When the F_Al–H_i pair (with F off-center) in Al (aluminum) (Fm3̄m, cubic) (108-site supercell, F–H distance 2.56 Å, no shared host neighbors, F coordinated by 3 Al and H by 3 Al) is calculated with r2SCAN, the change in the relaxation volume on pairing is -1.8 Å³, the largest displacement of a host atom is 0.18 Å, the Bader charge of F is -1.04 e, the shortest F-Al distance is 1.95 Å, the displacement of F off the lattice site is 1.56 Å and the Bader charge of H is -0.97 e.

When the Mo_Cu–Cl_Cu defect pair in Cu (copper) (Fm3̄m, cubic) (separated by 4.92 Å in a supercell with 108 lattice sites, nominal site-to-site distance 5.05 Å, 1 host atom adjacent to both) is calculated with r2SCAN, the change in the relaxation volume on pairing is 0.3 Å³, the largest displacement of a host atom is 0.11 Å, the Bader charge of Mo is 0.56 e, the shortest Mo-Cu distance is 2.51 Å, the displacement of Mo off the lattice site is 0.02 Å and the Bader charge of Cl is -0.60 e.